- CNZr2 (P-3m1): PBE average DOS within approximately ±0.4 eV of the Fermi level 0.236 states/eV per atom
- Al3B5As8 (Cm), +2% biaxial strain in the (010) plane, other dimensions held: r2SCAN average DOS within approximately ±0.4 eV of the Fermi level 0.086 states/eV per atom, E_strained − E_unstrained 10.24 meV atom⁻¹, average in-plane stress (σ_xx + σ_yy)/2 (tensile > 0) 4.474 GPa